{"compound": "gas-phase reaction BMe2(NEt2) → BMe2 + NEt2", "method": "ωB97M(2)//PBE0-D3(BJ)", "remark": "not checked against measurements", "reaction enthalpy for bond cleavage at 298 K [kJ mol⁻¹]": 521.7}
{"compound": "wurtzite GaN with 8.33% Ca and 8.33% Sn on the cation sublattice", "system": "stress-free, one quasi-random Ga40Ca4Sn4N48 cell", "method": "DFT (LDA)", "remark": "the same calculation in r2SCAN+rVV10 missed its lab check", "electronic dielectric constant in the basal plane": 6.07, "εzz^∞ (z ∥ c)": 6.25}
{"compound": "the gas-phase dissociative ionization e⁻ + PO2H → P(O)H⁺ + O + 2 e⁻", "method": "CCSD(T)//ωB97X-D3(BJ)", "remark": "not checked against measurements", "0 K thermochemical threshold energy [eV]": 16.10}
{"compound": "perovskite-type SrTiO3", "system": "(001) film at -3% biaxial strain, space group I4cm", "method": "r2SCAN+rVV10", "remark": "not checked against measurements", "E(strained) − E(stress-free) [meV per formula unit]": 95.9, "mean of the two in-plane principal stresses (tension taken as positive) [GPa]": -9.1}